{"compound": "second transition state in the aqueous cleavage of the Si-C bond of Si(CH2SiH3)2(OH)-CH2SiH3 (a cluster model of SiC or SiCO) by acid hydrolysis with H3O⁺", "system": "3 further explicit waters, etchant at 1 mol/L, dissociative path; at this point: Si-C breaks and H transfer", "method": "ωB97M-V/SMD//B3LYP-D4", "Si-C Wiberg bond order (bond to the leaving group)": 0.06, "intrinsic atomic orbital charge on the central Si [e]": 1.69, "intrinsic atomic orbital charge on the leaving C [e]": -0.90}
{"compound": "reaction step from MoO2Cl2* and SiH3* to MoO2Cl* and SiH3Cl* on the Mo(111) facet", "method": "rev-vdW-DF2", "remark": "this method missed its lab check; only an estimate, as no saddle converged", "activation barrier from the separately adsorbed reactants [eV]": 2.80}
{"compound": "vacancy-compensated Y-doped Pca2₁ Hf0.5Zr0.5O2, Y on 6.25% of cation sites and vacancies on 1.56% of O sites", "system": "(001) film with ε_xx = ε_yy = +2% in the film plane, one Hf15Zr15Y2O63 SQS supercell, homogeneous reversal, former spacer layers carrying the polarization afterwards and former polar layers acting as spacers", "method": "r²SCAN+rVV10", "remark": "not checked against measurements", "energy of the reversed state relative to the start, with the dopants left in place [meV per formula unit]": 9.2, "spontaneous polarization (half the charge switched along c) [μC/cm²]": 41.4}
{"compound": "gas-phase reaction BiCl2(NH2) → BiCl2 + NH2", "method": "PBE0-D3(BJ)", "Bi-N distance to the leaving ligand in the reactant [Å]": 2.105, "total Wiberg-Mayer bond order to the leaving ligand": 0.93, "relaxed force constant of the bond that breaks [N/m]": 236, "Bader charge on the leaving ligand in the reactant [e]": -0.43, "electronic dissociation energy to unrelaxed fragments [kJ/mol]": 264}